Simulation summary

Crystal  Space group  Case  Functional  Remark  Result
GaIn₃P₄  #115  +0.8% isotropic strain within the (001) plane  PBE+D3  -  energy relative to the unstrained cell 0.764 meV/atom; mean in-plane stress, positive in tension 0.730 GPa
wurtzite AlN  P63mc  +3.6% uniaxial strain along [11-20], other dimensions held  MEAM (force field)  -  energy relative to the unstrained cell 11.85 meV/atom; uniaxial stress, positive in tension 9.477 GPa
TiSe2  P-3m1  on the lattice of SnSe2  TPSS  doubtful  density of states within about 0.2 eV of the Fermi level 0.246 states/eV per atom
CoFe₇Ni₅Pd  #99  -  PBEsol  -  volume 11 Å³ per atom